When SrGaNbO5 in C2/c, #15 is calculated with HSE06, the electronic part of the relative permittivity (ε_el) is 3.90, the optical index n is 1.98, the birefringence Δn is 0.073, the sub-bandgap reflectance is 0.108 and the electronic part of the polarisability (α_el) is 12.8 Å³ per formula unit.

We ran HSE06 on IrAsTe in P2_13, #198 and found that its electronic part of the relative permittivity (ε_el) is 15.6, its optical index n is 3.94, its birefringence Δn is 0.000, its sub-bandgap reflectance is 0.355 and its electronic part of the polarisability (α_el) is 11.8 Å³ per formula unit.

When Li2B2O4(OH)4 in P21/c is calculated with r²SCAN and r²SCAN+rVV10, the electronic part of the relative permittivity (ε_el) is 2.38, the ionic dielectric constant is 2.05, the optical index n is 1.54, the birefringence Δn is 0.105, the sub-bandgap reflectance is 0.045 and the electronic part of the polarisability (α_el) is 10.0 Å³ per formula unit.

We ran HSE06 on CoMnO4 in Pmc2_1, #26 and found that its electronic part of the relative permittivity (ε_el) is 7.40, its optical index n is 2.72, its birefringence Δn is 1.315, its sub-bandgap reflectance is 0.214 and its electronic part of the polarisability (α_el) is 9.92 Å³ per formula unit.

We ran HSE06 on La2MgO4 in I4/mmm, #139 and found that its electronic part of the relative permittivity (ε_el) is 4.25, its optical index n is 2.06, its birefringence Δn is 0.101, its sub-bandgap reflectance is 0.120 and its electronic part of the polarisability (α_el) is 11.8 Å³ per formula unit.

When corundum-type lutetium sesquisulfide is calculated with r2SCAN, the electronic part of the relative permittivity (ε_el) is 5.79, the ionic dielectric constant is 9.12, the optical index n is 2.41, the birefringence Δn is 0.016, the sub-bandgap reflectance is 0.170 and the electronic part of the polarisability (α_el) is 17.4 Å³ per formula unit.

We ran HSE06 on double perovskite LiPr2OsO6 and found that its electronic part of the relative permittivity (ε_el) is 4.68, its optical index n is 2.16, its birefringence Δn is 0.052, its sub-bandgap reflectance is 0.135 and its electronic part of the polarisability (α_el) is 16.2 Å³ per formula unit.

When Cs2HfF6 (caesium hexafluorohafnate) in P-3m1, #164 is calculated with HSE06, the electronic part of the relative permittivity (ε_el) is 2.18, the optical index n is 1.48, the birefringence Δn is 0.022, the sub-bandgap reflectance is 0.037 and the electronic part of the polarisability (α_el) is 11.8 Å³ per formula unit.